- Sc4Pd2Ag, film with its surfaces parallel to the (0001) planes, roughly 15 angstroms thick, using the ordered phase's crystallographic axes: DFT-r2SCAN density of states within about 0.2 eV of the Fermi energy 0.868 states/eV per atom
- La4Ti2Zn2BiAs3O4 (space group Fmm2): DFT-PBEsol density of states within about 0.4 eV of the Fermi energy 0.532 states/eV per atom, alloy formation enthalpy from the P-4m2 parent compounds La2TiZnAs2O2 and La2TiZnBi2O2 8.754 meV per atom
- Sc6As4SeS (space group C2): vdW-DF-cx density of states within about 0.4 eV of the Fermi energy 0.341 states/eV per atom
- SrTiSi2O7 (space group Cmcm): PBEsol+DMFT largest lasting magnetic moment of any d shell in the paramagnetic regime 0.000 Bohr magnetons, largest instantaneous d-shell magnetic moment 1.205 Bohr magnetons
- Ti4NbMoSi2 (space group Pm): DFT-r2SCAN formation energy -0.47 eV/atom
- CoNi2InSb (space group P-6m2): PBEsol+SOC density of states within about 0.4 eV of the Fermi energy 0.838 states/eV per atom
- Cd2Hg2Zn4SeS7 (space group Pm): ωB97X calculated band-gap energy 6.27 eV
- Mg3Y3RhPd2 (space group P-62m), (10-10) slab, film thickness 12.6 Å: PBEsol+DMFT largest lasting magnetic moment of any d shell in the paramagnetic regime 0.013 Bohr magnetons, largest instantaneous d-shell magnetic moment 1.009 Bohr magnetons, QP mass enhancement 1.006
- YPd4Au3 (space group Pmma), cadmium at the palladium position (site 1 of 2), 1 out of 16: MACE-MPA-0 (machine-learned potential) ΔE_sub 0.10 eV
- TaNbW2C3 (space group R3m), neutral tantalum vacancy, 28-atom cell, chemical potentials of the pure elements: DFT-r2SCAN defect formation energy 2.58 eV
- ScPdSi (space group P-6m2): PET-MAD-S 1.6 (machine-learned potential) Hill-averaged shear modulus GH 58.21 GPa, isotropic Young's modulus in the Voigt–Reuss–Hill (VRH) scheme 149.6 GPa, elastic constant C11 234.4 GPa, elastic constant C12 109.4 GPa, elastic constant C13 76.39 GPa, elastic constant C33 123.7 GPa
- AuAl2, film with its surfaces parallel to the (311) planes, thickness ≈ 13 Å: DFT-PBEsol work function Φ 4.65 eV